r2SCAN run on TlCl [Pm-3m] finished: optical dielectric constant = 4.93, wavenumber of the lowest optical phonon at the Γ point = 46 1/cm, top of the phonon spectrum at Γ with the LO–TO correction applied = 161 1/cm, mean polar phonon frequency = 46 1/cm [measured: electronic permittivity = 5.1 (CsCl type, infrared reflectivity oscillator fit)]
r2SCAN run on Rb₂ScNpO₆ [Fm-3m] finished: optical dielectric constant = 4.91, wavenumber of the softest optical phonon = 124 1/cm, top of the phonon spectrum at Γ with the LO–TO correction applied = 758 1/cm, largest principal refractive index = 2.21, max. principal BEC of Sc = 5.96 e
r2SCAN run on Hg₃(SCN)Cl₂ [I4/mmm] finished: optical dielectric constant = 4.62, wavenumber of the lowest optical phonon at the Γ point = 17 1/cm, top of the phonon spectrum at Γ with the LO–TO correction applied = 2225 1/cm
HSE06 run on InBF₄ [F-43m] finished: optical dielectric constant = 2.17, wavenumber of the lowest optical phonon at the Γ point = -60 1/cm, top of the phonon spectrum at Γ with the LO–TO correction applied = 1137 1/cm
r2SCAN run on Sn3SeS2 [P21/c] finished: optical dielectric constant = 11.87, wavenumber of the lowest optical phonon at the Γ point = 36 1/cm, top of the phonon spectrum at Γ with the LO–TO correction applied = 283 1/cm
r2SCAN run on Pb2SnBrF5 [Cm] finished: optical dielectric constant = 4.14
r2SCAN run on LaCuTeSe [P3m1] finished: optical dielectric constant = 9.09, wavenumber of the lowest optical phonon at the Γ point = 69 1/cm, phonon ω_max = 201 1/cm
r2SCAN run on LiCaSb [P6₃mc] finished: optical dielectric constant = 9.36, wavenumber of the lowest optical phonon at the Γ point = 33 1/cm, top of the phonon spectrum at Γ with the LO–TO correction applied = 409 1/cm, mean polar phonon frequency = 34 1/cm